First-principles data

Formula  Theory  Work of separation per unit area [J/m^2]  Shortest interfacial contact distance [Å]  Interface dipole potential [eV]
C2/m As2Te3(001) on Fm-3m Na2S(110)  r2SCAN+rVV10  0.306  2.32  0.761